{"formula": "manganese-doped HfO2 in the polar Pca2_1 phase, Mn on 3.12% of cation sites with compensating V_O on 1.56% of O sites", "case": "σ = 0, Hf31MnO63 SQS (one configuration), homogeneous P reversal through Pbcm, O anions traversing the metal planes", "xc": "DFT (PBEsol)", "remark": "not checked against measurements", "polarization switching barrier [meV per formula unit]": 161.4, "ΔE between final and initial polarization states, E_final − E_initial, with dopants kept on their original sites [meV per formula unit]": 0.0, "½ΔP on switching, c-axis component [μC/cm²]": 66.5}
{"formula": "B-substituted wurtzite AlN (16.7% cation-site substitution)", "case": "(0001)-oriented film at -2% epitaxial strain, biaxial, one Al40B8N48 special quasirandom structure, uniform switching through the hexagonal layered (h-BN-type) phase", "xc": "HSE06 on r2SCAN+rVV10 geometries", "remark": "not checked against measurements", "polarization switching barrier [meV per formula unit]": 435.6}
{"formula": "Gd,Ta-codoped polar orthorhombic Hf0.5Zr0.5O2 (Pca2₁) with 12.5% Gd and 12.5% Ta on the cation sites", "case": "σ = 0, Hf12Zr12Gd4Ta4O64 SQS (one configuration), homogeneous P reversal through Pbcm, O anions traversing the metal planes", "xc": "DFT-LDA", "remark": "not checked against measurements", "polarization switching barrier [meV per formula unit]": 128.5, "ΔE between final and initial polarization states, E_final − E_initial, with dopants kept on their original sites [meV per formula unit]": 0.3, "½ΔP on switching, c-axis component [μC/cm²]": 66.5}
{"formula": "gadolinium-doped Hf0.5Zr0.5O2 in the polar Pca2_1 phase, Gd on 6.25% of cation sites with compensating V_O on 1.56% of O sites", "case": "(001) film, 0% biaxial strain, one Hf15Zr15Gd2O63 SQS, lowest-barrier unconstrained switching path found, 32 f.u.", "xc": "DFT-LDA", "remark": "not checked against measurements; the path passes a structure below both polar states", "polarization switching barrier [meV per formula unit]": 33.6}
{"formula": "lutetium-doped HfO2 in the polar Pca2_1 phase, Lu on 6.25% of cation sites with compensating V_O on 1.56% of O sites", "case": "zero stress, single Hf30Lu2O63 SQS, homogeneous polarization switching via the tetragonal phase", "xc": "r2SCAN meta-GGA", "remark": "not checked against measurements; the tetragonal structure is distorted", "polarization switching barrier [meV per formula unit]": 65.9, "ΔE between final and initial polarization states, E_final − E_initial, with dopants kept on their original sites [meV per formula unit]": 11.4, "½ΔP on switching, c-axis component [μC/cm²]": 48.1}
{"formula": "Pca2_1 HfO2:(La,Y) with 6.25% La and 6.25% Y on the cation sublattice and 3.12% charge-compensating V_O on the O sublattice", "case": "zero stress, single Hf28La2Y2O62 SQS, homogeneous polarization switching via the tetragonal phase", "xc": "DFT-LDA", "remark": "not checked against measurements; includes an atom's hop to another site; the tetragonal structure is distorted", "polarization switching barrier [meV per formula unit]": 16.9, "ΔE between final and initial polarization states, E_final − E_initial, with dopants kept on their original sites [meV per formula unit]": -0.6, "½ΔP on switching, c-axis component [μC/cm²]": 38.0}
{"formula": "Pca2_1 ZrO2:(La,Al) with 3.12% La and 3.12% Al on the cation sublattice and 1.56% charge-compensating V_O on the O sublattice", "case": "zero external stress, single Zr30LaAlO63 SQS cell, lowest-lying free (unconstrained) switching path found, 32-f.u. cell", "xc": "r2SCAN meta-GGA", "remark": "not checked against measurements", "polarization switching barrier [meV per formula unit]": 18.2}
{"formula": "polar orthorhombic ZrO2 with Si substituting for 6.25% of the cations", "case": "zero external stress, single Zr30Si2O64 SQS cell, lowest-lying free (unconstrained) switching path found, 32-f.u. cell", "xc": "HSE06 on r2SCAN+rVV10 geometries", "remark": "not checked against measurements; the path passes a structure below both polar states", "polarization switching barrier [meV per formula unit]": 4.5}
{"formula": "magnesium-doped ZrO2 in the polar Pca2_1 phase, Mg on 3.12% of cation sites with compensating V_O on 1.56% of O sites", "case": "(111) layer under equibiaxial strain of -1%, one Zr31MgO63 special quasi-random cell, domain-wall-free polarization reversal through the tetragonal phase", "xc": "r2SCAN+rVV10", "remark": "not checked against measurements", "polarization switching barrier [meV per formula unit]": 31.2, "ΔE between final and initial polarization states, E_final − E_initial, with dopants kept on their original sites [meV per formula unit]": 9.1, "½ΔP on switching, c-axis component [μC/cm²]": 51.0, "spontaneous polarization along the film normal [μC/cm²]": 30.1}
{"formula": "lanthanum-doped Hf0.5Zr0.5O2 in the polar Pca2_1 phase, La on 6.25% of cation sites with compensating V_O on 1.56% of O sites", "case": "zero external stress, single Hf15Zr15La2O63 SQS cell, lowest-lying free (unconstrained) switching path found, 32-f.u. cell", "xc": "r2SCAN+rVV10", "remark": "not checked against measurements", "polarization switching barrier [meV per formula unit]": 39.6}
{"formula": "In,Nb-codoped polar orthorhombic ZrO2 (Pca2₁) with 3.12% In and 3.12% Nb on the cation sites", "case": "zero external stress, single Zr30InNbO64 SQS cell, lowest-lying free (unconstrained) switching path found, 32-f.u. cell", "xc": "DFT (PBEsol)", "remark": "not checked against measurements", "polarization switching barrier [meV per formula unit]": 35.9}
{"formula": "polar orthorhombic (Pca21) HfO2 with Y on 12.5% of the cation sites and compensating vacancies on 3.12% of the O sites", "case": "stress-free, one quasi-random Hf28Y4O62 cell, uniform polarization reversal through the tetragonal structure", "xc": "HSE06 on r2SCAN+rVV10 geometries", "remark": "not checked against measurements", "polarization switching barrier [meV per formula unit]": 36.4}
{"formula": "La-substituted wurtzite Al0.75Sc0.25N (8.33% cation-site substitution)", "case": "(0001)-oriented film at -2% epitaxial strain, biaxial, one Al32Sc12La4N48 special quasirandom structure, uniform switching through the hexagonal layered (h-BN-type) phase", "xc": "r2SCAN+rVV10", "remark": "not checked against measurements", "polarization switching barrier [meV per formula unit]": 475.7, "ΔE between final and initial polarization states, E_final − E_initial, with dopants kept on their original sites [meV per formula unit]": 20.6, "½ΔP on switching, c-axis component [μC/cm²]": 121.7}
{"formula": "wurtzite AlN with Gd on 8.33% of the cation sites", "case": "(0001) film at -2% biaxial strain, one quasi-random Al44Gd4N48 cell, uniform polarization reversal through the layered hexagonal structure", "xc": "DFT (PBEsol)", "remark": "not checked against measurements", "polarization switching barrier [meV per formula unit]": 541.1, "ΔE between final and initial polarization states, E_final − E_initial, with dopants kept on their original sites [meV per formula unit]": 0.7}
{"formula": "cation–anion codoped Pca2₁ Hf0.5Zr0.5O2 (Y on 6.25% of cation sites, F on 3.12% of anion sites)", "case": "stress-free boundary conditions, one quasirandom Hf15Zr15Y2O62F2 simulation cell, whole-cell polarization switching that swaps polar and spacer layers", "xc": "DFT-LDA", "remark": "not checked against measurements", "polarization switching barrier [meV per formula unit]": 69.3, "ΔE between final and initial polarization states, E_final − E_initial, with dopants kept on their original sites [meV per formula unit]": 37.8, "½ΔP on switching, c-axis component [μC/cm²]": 53.7}
{"formula": "polar orthorhombic ZrO2 with Si substituting for 6.25% of the cations", "case": "(001) thin film, in-plane biaxial strain -3%, one Zr30Si2O64 quasirandom supercell, homogeneous ferroelectric switching along the Pbcm path in which O²⁻ penetrates the cation planes", "xc": "DFT (PBEsol)", "remark": "not checked against measurements", "polarization switching barrier [meV per formula unit]": 118.2, "ΔE between final and initial polarization states, E_final − E_initial, with dopants kept on their original sites [meV per formula unit]": 0.4, "½ΔP on switching, c-axis component [μC/cm²]": 70.7}
{"formula": "strontium-doped ZrO2 in the polar Pca2_1 phase, Sr on 3.12% of cation sites with compensating V_O on 1.56% of O sites", "case": "(111) layer under equibiaxial strain of 0%, one Zr31SrO63 special quasi-random cell, domain-wall-free polarization reversal through the tetragonal phase", "xc": "HSE06 on r2SCAN+rVV10 geometries", "remark": "not checked against measurements", "polarization switching barrier [meV per formula unit]": 36.0}
{"formula": "Mg-substituted wurtzite ZnO (66.7% cation-site substitution)", "case": "(0001)-oriented film at 0% epitaxial strain, biaxial, one Mg32Zn16O48 special quasirandom structure, uniform switching through the hexagonal layered (h-BN-type) phase", "xc": "r2SCAN meta-GGA", "remark": "not checked against measurements", "polarization switching barrier [meV per formula unit]": 144.3, "ΔE between final and initial polarization states, E_final − E_initial, with dopants kept on their original sites [meV per formula unit]": -0.2}
{"formula": "polar orthorhombic (Pca21) ZrO2", "case": "(001) film at -3% biaxial strain, lowest unconstrained path found for polarization reversal in 32 formula units", "xc": "HSE06 on r2SCAN+rVV10 geometries", "remark": "not checked against measurements; the path passes a structure below both polar states", "polarization switching barrier [meV per formula unit]": 35.0}
{"formula": "Nd-substituted wurtzite AlN (16.7% cation-site substitution)", "case": "zero external stress, single Al40Nd8N48 SQS cell, lowest-lying free (unconstrained) switching path found, 48-f.u. cell", "xc": "DFT-LDA", "remark": "not checked against measurements; the saddle is unconfirmed", "polarization switching barrier [meV per formula unit]": 72.5}
{"formula": "magnesium-doped HfO2 in the polar Pca2_1 phase, Mg on 3.12% of cation sites with compensating V_O on 1.56% of O sites", "case": "Hf31MgO63 SQS (one configuration), (111) film strained biaxially by +2%, collective polarization reversal with role reversal of polar and spacer layers", "xc": "HSE06 on r2SCAN+rVV10 geometries", "remark": "not checked against measurements; may be too low, as this method's own top may lie elsewhere; another path to the same state is lower", "polarization switching barrier [meV per formula unit]": 32.7}
{"formula": "wurtzite GaN doped with Sc (33.3% of all cation sites), with the dopants filling adjacent c-planes in sequence", "case": "zero stress, Ga32Sc16N48 supercell, lowest-energy unconstrained polarization switching path found for 48 formula units", "xc": "DFT (PBEsol)", "remark": "not checked against measurements", "polarization switching barrier [meV per formula unit]": 72.2}
{"formula": "tin-doped wurtzite Zn0.67Mg0.33O (2.08% of the cation sites) with 2.08% compensating cation vacancies", "case": "zero external stress, single Zn30Mg16SnO48 SQS cell, lowest-lying free (unconstrained) switching path found, 48-f.u. cell", "xc": "r2SCAN+rVV10", "remark": "not checked against measurements", "polarization switching barrier [meV per formula unit]": 19.5}
{"formula": "gadolinium-doped Hf0.5Zr0.5O2 in the polar Pca2_1 phase, Gd on 6.25% of cation sites with compensating V_O on 1.56% of O sites", "case": "zero stress, single Hf15Zr15Gd2O63 SQS, homogeneous polarization switching via the tetragonal phase", "xc": "r2SCAN+rVV10", "remark": "not checked against measurements; the tetragonal structure is distorted", "polarization switching barrier [meV per formula unit]": 50.4, "ΔE between final and initial polarization states, E_final − E_initial, with dopants kept on their original sites [meV per formula unit]": 21.9, "½ΔP on switching, c-axis component [μC/cm²]": 48.7}